{"compound": "Nb8Mo6IrRu", "space_group": "Fmmm", "method": "BLYP", "remark": "doubtful: it includes the strain energy of another functional's geometry", "E_mix (ref. Nb4Mo3Ru and Nb4Mo3Ir, both Pmmm) [meV/atom]": -0.897}